DFT results

formula & space group & method & average imaginary part of the interband relative permittivity (800–2500 nm) \\
\hline
monoclinic YIr$_6$B$_5$ & C2/m & r²SCAN & 20 \\
tetragonal Sc$_4$GeSe$_3$ & I4/mmm & r²SCAN & 6.7 \\
cubic Ca$_3$AuO & Pm$\bar{3}$m & r²SCAN & 15 \\
Pd6BiSe2 & I4mm & r²SCAN & 37 \\
orthorhombic ScTi$_2$NiIr$_2$Al$_3$ & Amm2 & r²SCAN & 33 \\
hexagonal Sr$_2$PtAl$_3$ & P6$_3$/mmc & r²SCAN & 27 \\
rhombohedral Pt$_6$Ga$_8$Ge & R$\bar{3}$ & r²SCAN & 28 \\
orthorhombic Pd$_3$Cu$_2$In & Cmmm & r²SCAN & 22 \\
orthorhombic ErMoC$_2$ & Pnma & r²SCAN & 25 \\
Nb12Al3Sb & Pmmm & r²SCAN & 50 \\
CoPt3Bi8 & P2/m & r2SCAN+rVV10 & 37 \\
orthorhombic PtAu$_4$ & Cmmm & r²SCAN & 25 \\
Hf3Ta2Ge3 & P63/mcm & r²SCAN & 30 \\
orthorhombic PdAu$_6$In & Amm2 & r²SCAN & 33 \\
trigonal Hf$_3$TiIn$_2$C$_2$ & P3m1 & r²SCAN & 22 \\
tetragonal Hf$_2$Pt$_3$Cu & P4mm & r²SCAN & 16 \\
TbNi2Sb2 & P4/nmm & r²SCAN & 33 \\
orthorhombic ScRuSn & Cmcm & r²SCAN & 22 \\
orthorhombic Mg$_2$PdAu$_5$ & Pbam & r²SCAN & 43 \\
orthorhombic V$_3$B$_3$C & Cmcm & r²SCAN & 41 \\
monoclinic PdPt$_2$Ag$_6$ & C2/m & r²SCAN & 26 \\
orthorhombic Zr$_2$RhIrGe$_2$ & Pmc2$_1$ & r²SCAN & 22 \\
tetragonal Sc$_2$CoZn & P4/mmm & r²SCAN & 25 \\
tetragonal BaIrZn$_2$Ga & P4/mmm & r²SCAN & 2.5 \\